Calculated properties

V10Mg11O21(0001) surface [P-3m1] / r2SCAN meta-GGA / work function φ 5.20 eV
NbS2Cl2 [C2/m] / optB86b-vdW / magnetic moment per atom 0.00 μ_B/atom
Ti6Zr2GdBa6KO24 [Cm] / r2SCAN meta-GGA / average volume per atom 13.3 Å³/atom
Y4PoTe5 [F222] / r2SCAN+rVV10 / average volume per atom 35.0 Å³/atom
Sn6Cu3Ir8Zr7Sc3Li4Sb4 [Cm] / r2SCAN meta-GGA / E_f -0.83 eV/atom
V6O11F [Amm2] / r2SCAN meta-GGA / elongation of the equilibrium morphology 1.59 / flatness of the equilibrium crystal shape 1.15 / area fraction of the dominant facet family in the Wulff shape 30 % / average surface energy of the equilibrium crystal shape 0.86 J m-2 / energy of formation of a 5 nm nanocrystal -2.636 eV/atom / sphericity of the equilibrium crystal shape 0.89
Cu5Th [F-43m] / r2SCAN meta-GGA / magnetic moment per atom 0.00 μ_B/atom
Al3Rh5 [Cmmm] / r2SCAN meta-GGA / average volume per atom 13.5 Å³/atom
Ni9Zn2Al7 [P-31m] / r2SCAN meta-GGA / magnetic moment per atom 0.00 μ_B/atom
Ta5Na2N8 [P2/m] / r2SCAN meta-GGA / E_f -1.15 eV/atom
Cu24Al7Sb [Amm2], (100) surface / r2SCAN meta-GGA / surface energy γ 1.46 J m-2
Zn2Sr4Ge(101) surface [Pnma] / r2SCAN meta-GGA (remark: on the first side of (101), N next to Sr, H to Ge and Sr) / activation barrier E_a for NH3(ads) dissociation calculated with the r2SCAN functional 0.57 eV / NH3 dissociation TS energy (r2SCAN) -0.22 eV / r2SCAN final-state (FS) energy of NH3 split into neighbouring adsorbates -1.54 eV